## a-Ga-Zn-O (cation ratio Ga:Zn = 5:1), Ga atom (bonded to 4 O; 3.92 Å from the defect) at an O vacancy holding two H (charge 0; as two H on metals; the missing O was bonded to 3 Ga; nearest metals Ga at 1.7 Å, Ga at 1.9 Å, Ga at 2.0 Å, Ga at 3.2 Å and Zn at 3.2 Å)
DFT (r2SCAN) results
remark: not checked against measurements; a learned potential made the glass; includes a lasting rearrangement of the glass; with the core hole its sign may differ
initial-state Ga 1s binding-energy shift (relative to its element's mean in the defect-free film): -0.16 eV
initial-state Ga 1s binding-energy shift (relative to the same atom without the defect): -0.14 eV

## amorphous In-Ga oxide (In:Ga = 1:2), Ga atom (bonded to 4 O; to 5 O without the defect; 2.11 Å from the defect) at an O vacancy (charge 0; the missing O was bonded to 3 Ga; nearest metals Ga at 1.6 Å, Ga at 2.0 Å, Ga at 2.1 Å, In at 3.3 Å and Ga at 3.4 Å)
DFT (r2SCAN) results
remark: not checked against measurements; a learned potential made the glass; includes a lasting rearrangement of the glass; with the core hole its sign may differ
initial-state Ga 1s binding-energy shift (relative to its element's mean in the defect-free film): 0.28 eV
initial-state Ga 1s binding-energy shift (relative to the same atom without the defect): 0.41 eV